DFT results

Calculations on Co(VO)2(PO4)2·4H2O (space group P-1, no. 2) (T = 300 K) with r2SCAN+U yield a lattice thermal conductivity along the a axis of 4.2 W m⁻¹ K⁻¹ and a lattice thermal conductivity along [010] of 4.1 W m⁻¹ K⁻¹. Calculations on kieserite-type ZnSeO4·H2O (T = 300 K) with r2SCAN yield a lattice thermal conductivity along the a axis of 3.5 W m⁻¹ K⁻¹, a lattice thermal conductivity along [010] of 2.9 W m⁻¹ K⁻¹ and a LTC along the c-axis of 2.9 W m⁻¹ K⁻¹. With r2SCAN+rVV10, we obtain for RbPbPS4 (space group P2_12_12_1, no. 19) (T = 300 K) a lattice thermal conductivity along the a axis of 0.35 W m⁻¹ K⁻¹, a lattice thermal conductivity along [010] of 0.60 W m⁻¹ K⁻¹ and a LTC along the c-axis of 0.27 W m⁻¹ K⁻¹. Calculations on Nd2Cu(SO4)2(TeO3)2 (space group P-1, no. 2) (T = 300 K) with r2SCAN yield a lattice thermal conductivity along the a axis of 3.0 W m⁻¹ K⁻¹, a lattice thermal conductivity along [010] of 2.0 W m⁻¹ K⁻¹ and a LTC along the c-axis of 2.0 W m⁻¹ K⁻¹.